HfZrO4 (hafnium zirconium oxide) in Pc, No. 7, oxygen vacancy, atomically ordered alloy, global-minimum geometry for each charge state q; HSE (remark: the supercell may bias an open shell's anisotropy; its two charges lie on unlike sites or axes; not checked against measurements); thermodynamic transition level ε(+2/+1) relative to the valence band maximum at a hydrostatic volumetric strain of -1.5% 3.686 eV; thermodynamic transition level ε(+2/+1) relative to the valence band maximum at a hydrostatic volumetric strain of +1.5% 3.771 eV; (+2/+1) charge transition level above the VBM at -2% biaxial strain in the (001) plane 3.682 eV; (+2/+1) charge transition level above the VBM at +2% biaxial strain in the (001) plane 3.778 eV; defect level E(+2/+1) − Ev, uniaxially stressed along [100] to -1% strain 3.717 eV; defect level E(+2/+1) − Ev, uniaxially stressed along [100] to +1% strain 3.742 eV
4H-SiC in P63mc, interstitial N, in its lowest form at each charge; HSE (remark: not checked against measurements); thermodynamic transition level ε(+1/0) relative to the valence band maximum at a hydrostatic volumetric strain of -1.5% 0.912 eV; thermodynamic transition level ε(+1/0) relative to the valence band maximum at a hydrostatic volumetric strain of +1.5% 0.873 eV; (+1/0) charge transition level above the VBM at -2% biaxial strain in the (001) plane 0.905 eV; (+1/0) charge transition level above the VBM at +2% biaxial strain in the (001) plane 0.736 eV; (+1/0) charge transition level above the VBM at -1% strain under uniaxial stress along [100], most favorable defect orientation 0.820 eV; (+1/0) charge transition level above the VBM at +1% strain under uniaxial stress along [100], most favorable defect orientation 0.859 eV
alpha-quartz SiO2, carbon in an interstitial position, most favourable atomic arrangement for each defect charge; HSE (remark: the supercell may bias an open shell's anisotropy; not checked against measurements); thermodynamic transition level ε(0/-1) relative to the valence band maximum at a hydrostatic volumetric strain of -1.5% 5.704 eV; thermodynamic transition level ε(0/-1) relative to the valence band maximum at a hydrostatic volumetric strain of +1.5% 5.788 eV; (0/-1) charge transition level above the VBM at -2% biaxial strain in the (001) plane 5.685 eV; (0/-1) charge transition level above the VBM at +2% biaxial strain in the (001) plane 5.810 eV; (0/-1) charge transition level above the VBM at -1% strain under uniaxial stress along [100], most favorable defect orientation 5.720 eV; (0/-1) charge transition level above the VBM at +1% strain under uniaxial stress along [100], most favorable defect orientation 5.746 eV
β-Si3N4 in P63/m, interstitial O, in its lowest form at each charge; HSE (remark: the supercell may bias an open shell's anisotropy; a charge isn't stable at this strain; not checked against measurements); thermodynamic transition level ε(+1/0) relative to the valence band maximum at a hydrostatic volumetric strain of -1.5% -0.143 eV; (+1/0) charge transition level above the VBM at -2% biaxial strain in the (001) plane -0.601 eV; (+1/0) charge transition level above the VBM at -1% strain under uniaxial stress along [100], most favorable defect orientation -0.033 eV
wurtzite AlN in P63mc, Mn on Al's site, in its lowest form at each charge; HSE (remark: not checked against measurements); thermodynamic transition level ε(+1/0) relative to the valence band maximum at a hydrostatic volumetric strain of -1.5% 1.365 eV; thermodynamic transition level ε(+1/0) relative to the valence band maximum at a hydrostatic volumetric strain of +1.5% 1.284 eV; (+1/0) charge transition level above the VBM at -2% biaxial strain in the (001) plane 1.622 eV; (+1/0) charge transition level above the VBM at +2% biaxial strain in the (001) plane 1.015 eV; (+1/0) charge transition level above the VBM at -1% strain under uniaxial stress along [100], most favorable defect orientation 1.419 eV; (+1/0) charge transition level above the VBM at +1% strain under uniaxial stress along [100], most favorable defect orientation 1.305 eV
MgO (magnesium oxide), complex of an oxygen vacancy and a magnesium vacancy, most favourable atomic arrangement for each defect charge; HSE (remark: the supercell may bias an open shell's anisotropy; not checked against measurements); thermodynamic transition level ε(0/-1) relative to the valence band maximum at a hydrostatic volumetric strain of -1.5% 3.791 eV; thermodynamic transition level ε(0/-1) relative to the valence band maximum at a hydrostatic volumetric strain of +1.5% 3.810 eV; charge transition level ε(0/-1) relative to the VBM at -2% biaxial strain in the (001) plane, most favorable defect orientation 3.758 eV; charge transition level ε(0/-1) relative to the VBM at +2% biaxial strain in the (001) plane, most favorable defect orientation 3.839 eV; (0/-1) charge transition level above the VBM at -1% strain under uniaxial stress along [110], most favorable defect orientation 3.772 eV; (0/-1) charge transition level above the VBM at +1% strain under uniaxial stress along [110], most favorable defect orientation 3.773 eV
GaP (gallium phosphide), phosphorus vacancy, most favourable atomic arrangement for each defect charge; HSE (remark: not checked against measurements); thermodynamic transition level ε(+3/+1) relative to the valence band maximum at a hydrostatic volumetric strain of -1.5% 0.099 eV; thermodynamic transition level ε(+3/+1) relative to the valence band maximum at a hydrostatic volumetric strain of +1.5% 0.329 eV; charge transition level ε(+3/+1) relative to the VBM at +2% biaxial strain in the (001) plane, most favorable defect orientation 0.240 eV; (+3/+1) charge transition level above the VBM at -1% strain under uniaxial stress along [110], most favorable defect orientation 0.086 eV; (+3/+1) charge transition level above the VBM at +1% strain under uniaxial stress along [110], most favorable defect orientation 0.214 eV
zircon-type HfSiO4, tin atom occupying a hafnium lattice site, most favourable atomic arrangement for each defect charge; HSE (remark: the supercell may bias an open shell's anisotropy; not checked against measurements); thermodynamic transition level ε(+1/0) relative to the valence band maximum at a hydrostatic volumetric strain of -1.5% 0.027 eV; thermodynamic transition level ε(+1/0) relative to the valence band maximum at a hydrostatic volumetric strain of +1.5% 0.084 eV; (+1/0) charge transition level above the VBM at -2% biaxial strain in the (001) plane 0.048 eV; (+1/0) charge transition level above the VBM at +2% biaxial strain in the (001) plane 0.066 eV; (+1/0) charge transition level above the VBM at -1% strain under uniaxial stress along [100], most favorable defect orientation 0.056 eV; (+1/0) charge transition level above the VBM at +1% strain under uniaxial stress along [100], most favorable defect orientation 0.061 eV
m-HfO2, complex of hydrogen in an interstitial position and a magnesium atom occupying a hafnium lattice site, most favourable atomic arrangement for each defect charge; HSE (remark: the pair may not be bound; not checked against measurements); thermodynamic transition level ε(-1/-3) relative to the valence band maximum at a hydrostatic volumetric strain of -1.5% 4.788 eV; thermodynamic transition level ε(-1/-3) relative to the valence band maximum at a hydrostatic volumetric strain of +1.5% 4.681 eV; (-1/-3) charge transition level above the VBM at +2% biaxial strain in the (001) plane 4.600 eV; defect level E(-1/-3) − Ev, uniaxially stressed along [100] to -1% strain 4.784 eV; defect level E(-1/-3) − Ev, uniaxially stressed along [100] to +1% strain 4.667 eV
monoclinic Ga2O3, selenium atom occupying an oxygen lattice site, most favourable atomic arrangement for each defect charge; HSE (remark: not checked against measurements); thermodynamic transition level ε(+2/0) relative to the valence band maximum at a hydrostatic volumetric strain of -1.5% 1.712 eV; thermodynamic transition level ε(+2/0) relative to the valence band maximum at a hydrostatic volumetric strain of +1.5% 1.687 eV; (+2/0) charge transition level above the VBM at -2% biaxial strain in the (001) plane 1.734 eV; (+2/0) charge transition level above the VBM at +2% biaxial strain in the (001) plane 1.574 eV; defect level E(+2/0) − Ev, uniaxially stressed along [100] to -1% strain 1.719 eV; defect level E(+2/0) − Ev, uniaxially stressed along [100] to +1% strain 1.675 eV
Si, complex of a substitutional nitrogen atom and a substitutional aluminum atom, most favourable atomic arrangement for each defect charge; HSE (remark: a charge isn't stable at this strain); thermodynamic transition level ε(0/-1) relative to the valence band maximum at a hydrostatic volumetric strain of -1.5% 1.161 eV; charge transition level ε(0/-1) relative to the VBM at -2% biaxial strain in the (001) plane, most favorable defect orientation 1.020 eV
InGaZnO4 (indium gallium zinc oxide) in P2/m, No. 10, complex of a native oxygen interstitial and a magnesium atom occupying a zinc lattice site, cation-ordered structure, lowest-energy configuration for each charge state; HSE (remark: the pair may not be bound; not checked against measurements); thermodynamic transition level ε(0/-2) relative to the valence band maximum at a hydrostatic volumetric strain of -1.5% 2.654 eV; thermodynamic transition level ε(0/-2) relative to the valence band maximum at a hydrostatic volumetric strain of +1.5% 2.701 eV; (0/-2) charge transition level above the VBM at -2% biaxial strain in the (001) plane 2.806 eV; (0/-2) charge transition level above the VBM at +2% biaxial strain in the (001) plane 2.500 eV; defect level E(0/-2) − Ev, uniaxially stressed along [100] to -1% strain 2.686 eV; defect level E(0/-2) − Ev, uniaxially stressed along [100] to +1% strain 2.675 eV
diamond (C), substitutional scandium atom, most favourable atomic arrangement for each defect charge; HSE (remark: the spin is unsure); thermodynamic transition level ε(+1/0) relative to the valence band maximum at a hydrostatic volumetric strain of -1.5% 0.794 eV; thermodynamic transition level ε(+1/0) relative to the valence band maximum at a hydrostatic volumetric strain of +1.5% 0.773 eV; charge transition level ε(+1/0) relative to the VBM at -2% biaxial strain in the (001) plane, most favorable defect orientation 0.685 eV; charge transition level ε(+1/0) relative to the VBM at +2% biaxial strain in the (001) plane, most favorable defect orientation 0.518 eV; (+1/0) charge transition level above the VBM at -1% strain under uniaxial stress along [110], most favorable defect orientation 0.738 eV; (+1/0) charge transition level above the VBM at +1% strain under uniaxial stress along [110], most favorable defect orientation 0.723 eV
zinc-blende GaAs in F-43m, Ti on Ga's site, in its lowest form at each charge; HSE; thermodynamic transition level ε(+1/0) relative to the valence band maximum at a hydrostatic volumetric strain of -1.5% 0.296 eV; thermodynamic transition level ε(+1/0) relative to the valence band maximum at a hydrostatic volumetric strain of +1.5% 0.284 eV; charge transition level ε(+1/0) relative to the VBM at -2% biaxial strain in the (001) plane, most favorable defect orientation 0.180 eV; charge transition level ε(+1/0) relative to the VBM at +2% biaxial strain in the (001) plane, most favorable defect orientation 0.118 eV; (+1/0) charge transition level above the VBM at -1% strain under uniaxial stress along [110], most favorable defect orientation 0.224 eV; (+1/0) charge transition level above the VBM at +1% strain under uniaxial stress along [110], most favorable defect orientation 0.250 eV
monoclinic ZrO2 in P21/c, Cl on O's site next to F on O's site, in its lowest form at each charge; HSE (remark: the supercell may bias an open shell's anisotropy; not checked against measurements); thermodynamic transition level ε(+1/0) relative to the valence band maximum at a hydrostatic volumetric strain of -1.5% 4.937 eV; thermodynamic transition level ε(+1/0) relative to the valence band maximum at a hydrostatic volumetric strain of +1.5% 4.924 eV; (+1/0) charge transition level above the VBM at -2% biaxial strain in the (001) plane 5.035 eV; (+1/0) charge transition level above the VBM at +2% biaxial strain in the (001) plane 4.863 eV; defect level E(+1/0) − Ev, uniaxially stressed along [100] to -1% strain 4.934 eV; defect level E(+1/0) − Ev, uniaxially stressed along [100] to +1% strain 4.900 eV
bixbyite In2O3 in Ia-3, Pd on In's site, in its lowest form at each charge; HSE (remark: the supercell may bias an open shell's anisotropy; not checked against measurements); thermodynamic transition level ε(+1/0) relative to the valence band maximum at a hydrostatic volumetric strain of -1.5% 2.332 eV; thermodynamic transition level ε(+1/0) relative to the valence band maximum at a hydrostatic volumetric strain of +1.5% 2.238 eV; charge transition level ε(+1/0) relative to the VBM at -2% biaxial strain in the (001) plane, most favorable defect orientation 2.273 eV; charge transition level ε(+1/0) relative to the VBM at +2% biaxial strain in the (001) plane, most favorable defect orientation 2.117 eV; (+1/0) charge transition level above the VBM at -1% strain under uniaxial stress along [110], most favorable defect orientation 2.265 eV; (+1/0) charge transition level above the VBM at +1% strain under uniaxial stress along [110], most favorable defect orientation 2.255 eV